Simulation summary

SrSnV2O8 (P-3m1) by GGA-PBEsol -> calculated Eg^dir 3.316 eV